DFT results

When a neutral Te-on-W antisite in WMoSe3Te (P3m1) (24-atom cell) is calculated with PBE+D3(BJ), the mean outward relaxation of the nearest neighbours around the defect is 0.146 Å and the largest displacement magnitude among host-lattice atoms is 0.218 Å.

When a neutral Re vacancy (site 1 of 3) in rhenium boride (Re₇B₃) (P6₃mc) (40-atom cell) is calculated with r²SCAN, the mean outward relaxation of the nearest neighbours around the defect is -0.143 Å and the largest displacement magnitude among host-lattice atoms is 0.143 Å.

When a neutral Ba vacancy in BaAl₄ intermetallic (I4/mmm) (45-atom cell) is calculated with r²SCAN, the mean outward relaxation of the nearest neighbours around the defect is -0.045 Å and the largest displacement magnitude among host-lattice atoms is 0.066 Å.

When a neutral Al vacancy in lanthanum cobalt aluminum arsenide (La₂Co₂AlAs) (P4mm) (24-atom cell) is calculated with PBE, the mean outward relaxation of the nearest neighbours around the defect is 0.078 Å and the largest displacement magnitude among host-lattice atoms is 0.146 Å.

We ran PBEsol on a neutral Cu vacancy in NiCuSi (F-43m) (24-atom cell) and found that its mean outward relaxation of the nearest neighbours around the defect is -0.679 Å and its largest displacement magnitude among host-lattice atoms is 0.950 Å.

We ran PBE on a neutral W antisite on the Si site (next to 3 Mo, 5 Si, 1 V and 1 W) in vanadium tungsten molybdenum silicide (VWMoSi₆) (Fmm2) (27-atom cell) and found that its mean outward relaxation of the nearest neighbours around the defect is 0.025 Å and its largest displacement magnitude among host-lattice atoms is 0.189 Å.

We ran PBEsol on a neutral Si vacancy in willemite-II Si3N4 (I-43d) (28-atom cell) and found that its mean outward relaxation of the nearest neighbours around the defect is 0.122 Å and its largest displacement magnitude among host-lattice atoms is 0.160 Å.

When a neutral Sb vacancy in cubic Li₃Sb (64-atom cell) is calculated with PBEsol, the mean outward relaxation of the nearest neighbours around the defect is -0.059 Å and the largest displacement magnitude among host-lattice atoms is 0.187 Å.

When a neutral Sb vacancy (next to 1 Al and 3 In) in indium gallium aluminum antimonide (InGaAlSb₃) (P3m1) (24-atom cell) is calculated with PBEsol, the mean outward relaxation of the nearest neighbours around the defect is -0.340 Å and the largest displacement magnitude among host-lattice atoms is 0.533 Å.

We ran PBE on a neutral O vacancy (site 2 of 2) in lithium tantalum niobium oxide (Li₂TaNbO₆) (R3) (40-atom cell) and found that its mean outward relaxation of the nearest neighbours around the defect is 0.058 Å and its largest displacement magnitude among host-lattice atoms is 0.144 Å.

We ran PBEsol on a neutral Sn vacancy in SnGe₄Si (C2) (24-atom cell) and found that its mean outward relaxation of the nearest neighbours around the defect is -0.165 Å and its largest displacement magnitude among host-lattice atoms is 0.619 Å.

When a neutral Si vacancy (site 1 of 2) in ordered Ge₁.₅Si₁.₅N₄ (C2) (28-atom cell) is calculated with PBEsol, the mean outward relaxation of the nearest neighbours around the defect is 0.076 Å and the largest displacement magnitude among host-lattice atoms is 0.187 Å.

When a neutral C vacancy in NbHfCN (P3m1) (36-atom cell) is calculated with PBE, the mean outward relaxation of the nearest neighbours around the defect is 0.051 Å and the largest displacement magnitude among host-lattice atoms is 0.121 Å.

When a neutral C vacancy in titanium molybdenum carbide (TiMoC) (P3m1) (27-atom cell) is calculated with PBE, the mean outward relaxation of the nearest neighbours around the defect is 0.055 Å and the largest displacement magnitude among host-lattice atoms is 0.120 Å.

We ran PBE on a neutral Ta vacancy in zirconium tantalum carbide (ZrTaC₂) (P4/mmm) (32-atom cell) and found that its mean outward relaxation of the nearest neighbours around the defect is 0.119 Å and its largest displacement magnitude among host-lattice atoms is 0.153 Å.

When a neutral In vacancy (next to 6 As and 2 In) in indium gallium arsenide (In₅GaAs₆) (Amm2) (24-atom cell) is calculated with PBEsol, the mean outward relaxation of the nearest neighbours around the defect is -0.094 Å and the largest displacement magnitude among host-lattice atoms is 1.013 Å.

When a neutral Ba vacancy in barium iron niobium oxide (Ba₂FeNbO₆) (P4/mmm) (30-atom cell) is calculated with PBEsol (remark: not the ground state), the mean outward relaxation of the nearest neighbours around the defect is 0.041 Å and the largest displacement magnitude among host-lattice atoms is 0.278 Å.

We ran PBEsol on a neutral As vacancy (site 2 of 5) in ordered Ga₀.₈Al₀.₂As (R3m) (30-atom cell) and found that its mean outward relaxation of the nearest neighbours around the defect is -0.220 Å and its largest displacement magnitude among host-lattice atoms is 0.746 Å.

When a neutral Hf vacancy in hafnium titanium vanadium oxide (Hf₂TiVO₈) (P2/m) (24-atom cell) is calculated with PBE, the mean outward relaxation of the nearest neighbours around the defect is 0.150 Å and the largest displacement magnitude among host-lattice atoms is 0.229 Å.

We ran PBEsol on a neutral Bi vacancy (next to 6 Ba and 3 Na) in NaBaBi intermetallic (P31m) (27-atom cell) and found that its mean outward relaxation of the nearest neighbours around the defect is 0.032 Å and its largest displacement magnitude among host-lattice atoms is 0.083 Å.

When a neutral In antisite on the Ga site (next to 1 As and 3 P) in Ga₂In₂P₃As (R3m) (32-atom cell) is calculated with r²SCAN, the mean outward relaxation of the nearest neighbours around the defect is 0.117 Å and the largest displacement magnitude among host-lattice atoms is 0.161 Å.

When a neutral Sn antisite on the C site (site 1 of 3) in tin carbide (SnC) (P6₃mc) (48-atom cell) is calculated with r²SCAN, the mean outward relaxation of the nearest neighbours around the defect is 0.333 Å and the largest displacement magnitude among host-lattice atoms is 0.520 Å.

We ran PBEsol on a neutral Sb vacancy in titanium tungsten antimonide (Ti₃W₃Sb₂) (R32) (32-atom cell) and found that its mean outward relaxation of the nearest neighbours around the defect is -0.061 Å and its largest displacement magnitude among host-lattice atoms is 0.234 Å.

We ran PBEsol on a neutral Si antisite on the C site (site 1 of 2) in Si₆Sn₃GeC₂ (P3) (36-atom cell) and found that its mean outward relaxation of the nearest neighbours around the defect is 0.337 Å and its largest displacement magnitude among host-lattice atoms is 0.345 Å.